At the r²SCAN level, a Ti vacancy in a stack of monoclinic HfO2(010) between TiN(001) electrodes with 3.7 more O per nm² (4.2 Å deep in the electrode from interface 1, site with 6 N nearest neighbours, areal density 9.4×10¹³ cm⁻²) (remark: one site in one model) shows a shortest N···N distance across the vacancy site of 2.96 Å.
According to r²SCAN, a Ti vacancy in a stack of monoclinic ZrO2(010) between TiN(001) electrodes (interface 1, electrode-side interfacial plane, coordination 5 N + 1 O, 9.2×10^13 cm^-2) (remark: one site in one model) has a shortest N···N distance across the vacancy site of 2.93 Å.